First-principles data

tetragonal SrTiO₃ (I4/mcm), Cr_Ti, charge 0, spin 1, about C1 symmetry, nucleus: Ti with 6 O at 1.87 to 2.06 Å, 3.86 Å from the atom with the most spin, mean of 2 alike
functional: hybrid DFT (HSE06)
remark: hardly checked against measurements for such a metal; some of the distortion may be the host's own
principal ⁴⁷Ti hyperfine value (smallest in size): 0.82 MHz
principal ⁴⁷Ti hyperfine value (middle in size): 0.87 MHz
principal ⁴⁷Ti hyperfine value (largest in size): 0.92 MHz
core-polarization part of the isotropic ⁴⁷Ti hyperfine coupling: 0.09 MHz

gaseous Pt(NH2)(acac), name: (acetylacetonato)(amido)platinum
functional: binary-encounter-Bethe (BEB) theory on Hartree-Fock orbitals with an ωB97M-V threshold
remark: not checked against measurements
total electron-impact ionization cross section at 50 eV: 20.5 Å²
total electron-impact ionization cross section at 70 eV: 22.1 Å²
total electron-impact ionization cross section at 100 eV: 22.0 Å²
total electron-impact ionization cross section at 200 eV: 18.1 Å²
total electron-impact ionization cross section at 500 eV: 11.0 Å²
total electron-impact ionization cross section at 1000 eV: 6.72 Å²

β-Si₃N₄(0001) with surface densities of 6.0 nm⁻² for NH₂ and 6.0 nm⁻² for NH, band of the symmetric N-H stretch of weakly hydrogen-bonded NH2 bonded to Hf and Si (one mode per cell) at the reacting site after the step N-H* + HfCl4 → N-HfCl3* + HCl, 1.5 nm² cell
functional: rev-vdW-DF2
remark: the product may have lower forms
mean length of the stretching bonds: 1.024 Å

bare w-ZnO(101̄0), surface Zn atom (bonded to 3 O, and to Si of the adsorbate; 0.3 Å above the adsorbate-free surface's top heavy atom) beside the adsorbed product of the step SiCl3* → SiCl2* + Cl* (earlier: Si2Cl6 dissociates at its bond to SiCl3; SiCl3 = trichlorosilyl), coverage 0.75 per nm²
functional: r2SCAN ΔSCF on r2SCAN+rVV10 geometries
remark: its lab check passed, but had no case like this; the product may have lower forms
core-level Zn 2p3/2 binding-energy shift (relative to the substrate's own line): 0.50 eV
initial-state part of the Zn 2p3/2 shift (relative to the substrate's own line): 0.86 eV
final-state (screening) part of the Zn 2p3/2 shift (relative to the substrate's own line): -0.36 eV

bixbyite In2O3 (Ia-3), P on O's site, charge +2, spin 1/2, about C1 symmetry, nucleus: In with 5 O at 2.09 to 2.22 Å and 1 P at 2.64 Å, 2.64 Å from the atom with the most spin
functional: DD-PBE0 on HSE06 geometries
remark: this charge is never the stable one
quadrupole coupling eQVzz/h of ¹¹⁵In: 132 MHz
net spin on the atom (in its Voronoi cell): 0.029 electrons

outward diffusion of O at the TiN(100) surface, 1.4 O atoms/nm², from its most stable site 2.15 to 4.3 Å deep to that up to 2.15 Å deep
functional: BEEF-vdW + harmonic transition-state theory on rescaled rev-vdW-DF2 geometries and vibrations
remark: not checked against measurements
log10 of the rate constant in s⁻¹ (200 °C): -6.8
log10 of the rate constant in s⁻¹ (300 °C): -3.3
log10 of the rate constant in s⁻¹ (400 °C): -0.9

a-InGaZnO (In:Ga:Zn = 2:1:1), O atom (bonded to 1 In, 2 Ga and 1 Zn; 2.93 Å from the defect) at an O vacancy with one H 2.1 Å away (charge -1; as H on metal; the missing O was bonded to 2 Ga and 1 Zn; the metals nearest to the vacant site are Ga at 1.6 Å, Zn at 1.9 Å, Ga at 1.9 Å, Ga at 2.7 Å and Zn at 3.4 Å)
functional: DFT (r2SCAN)
remark: not checked against measurements; a learned potential made the glass; it may ionize in a larger cell; metals trap two of the electrons, and in HSE06 such forms are almost never as stable as charge +1; without the cell's charged background, about 0.2 eV higher per unit of positive charge; with the core hole its sign may differ
initial-state O 1s binding-energy shift (relative to its element's mean in the defect-free film): 0.39 eV
initial-state O 1s binding-energy shift (relative to the same atom without the defect): -0.22 eV

Mo(110)-(2×1)-O, 0.5 ML O in threefold hollow sites, one impact of a neutral 25 eV Kr atom, incident along the normal, aimed at a point 0.1 Å from the highest Mo atom, on a line that passes 1.77 Å from O 1.1 Å above the top and 1.78 Å from O 1.1 Å above the top, slab at 0 K, depths below the host's highest atom, negative above it
functional: r2SCAN molecular dynamics
remark: one trajectory, not a mean
distance from the projectile to its nearest atom (at 1.3 fs): 3.66 Å
distance from the projectile to its nearest atom (at 9.8 fs): 3.11 Å
distance from the projectile to its nearest atom (at 18.4 fs): 2.62 Å
distance from the projectile to its nearest atom (at 27.3 fs): 2.26 Å
distance from the projectile to its nearest atom (at 37.4 fs): 1.81 Å
distance from the projectile to its nearest atom (at 40 fs): 1.75 Å

chlorine adatom on Si-terminated PtSi(011) (lattice axes b < a < c) bearing 7.6 preadsorbed Pt atoms per square nanometre, 1.58 nm² cell
functional: rev-vdW-DF2
remark: the surface itself rearranges; the layer has a lower arrangement that the search missed
shortest bond from adsorbate Cl to surface Si: 2.07 Å

GaSb (F4̄3m), primary knock-on gallium atom, bonded to 4 Sb, 144-atom cell at 0 K, kicked along [0.34 0.92 -1], 49° from pointing at a bonded neighbour, on a line that passes 1.1 Å from the Ga atom 4.2 Å ahead, one trajectory after a recoil of 6.91 eV
functional: r2SCAN molecular dynamics
potential energy over the perfect crystal's (at 5.19 fs): 0.18 eV
potential energy over the perfect crystal's (at 7.79 fs): 0.37 eV
potential energy over the perfect crystal's (at 13.14 fs): 0.91 eV
potential energy over the perfect crystal's (at 18.74 fs): 1.52 eV
potential energy over the perfect crystal's (at 27.8 fs): 2.14 eV
potential energy over the perfect crystal's (at 40.91 fs): 2.32 eV

InAlP₂ in space group P-4m2 doped to 3.4×10²⁰ cm⁻³ with S on the P sublattice (1.56% of sites), ordered alloy, periodic array of neutral dopants, at the undoped r2SCAN lattice
functional: DFT (r2SCAN)
remark: not checked against measurements
change from spin-orbit coupling in the Fermi level's depth in the band (undoped host with as many electrons in rigid bands): 0.023 eV

COOH on MeCp-covered Rh(111) (MeCp coverage 1.9 nm⁻²), 1.57 nm² cell
functional: rev-vdW-DF2
remark: this method missed its lab check on clean surfaces; the clean surface's cell may differ in width
change in adsorption energy from the clean surface (positive if weaker): -0.11 eV